Formula & Theory & Remark & Reaction energy (each species adsorbed separately) [eV] \\
\hline
the reaction Ir(C2H4)(Cp)* → Ir(C2H4)* + (Cp)* on Si-terminated IrSi(011) (axes b < a < c) & optB88-vdW//rev-vdW-DF2 & this method puts whole depositions too far uphill & -0.19 \\
reaction SiH₄* + Br* → SiH₃* + HBr* on the Mo(110) surface & optB88-vdW//rev-vdW-DF2 & not checked against measurements & 2.20 \\